DFT results

[RPBE//rev-vdW-DF2] CH₃OH adsorbed on F-precovered Mo(321) with 10.8 F atoms per nm², in-plane cell area 1.11 nm² (remark: the same calculation in rev-vdW-DF2 missed its lab check on clean surfaces): adsorption energy (negative if bound) = 0.14 eV, change in adsorption energy from the clean surface (positive if weaker) = 0.59 eV